compound & system & functional & remark & number of mobile holes per impurity atom \\
\hline
AlSb (space group F-43m) doped with Cd to 1.1×10²¹ cm⁻³ (6.25% substitution of Al) & periodically arranged neutral impurities, cell dimensions from r2SCAN+rVV10 for the undoped crystal, no spin-orbit interaction & TASK on r2SCAN geometries & not checked against measurements & 1 \\
BP (space group F-43m) doped with Be to 2.7×10²¹ cm⁻³ (6.25% substitution of B) & neutral dopants in a periodic supercell, undoped r2SCAN lattice parameters, without SOC & LAK on r2SCAN geometries & not checked against measurements & 1 \\
InAlP2 (P-4m2) with Mg on 6.25% of the In sites (6.8×10²⁰ cm⁻³) & ordered alloy, periodic array of neutral dopants, at the undoped r2SCAN lattice, no spin-orbit coupling & DFT-r2SCAN & not checked against measurements & 1 \\
BAs (space group F-43m) doped with Be to 2.3×10²¹ cm⁻³ (6.25% substitution of B) & neutral dopants in a periodic supercell, undoped r2SCAN lattice parameters, without SOC & LAK on r2SCAN geometries & not checked against measurements & 1 \\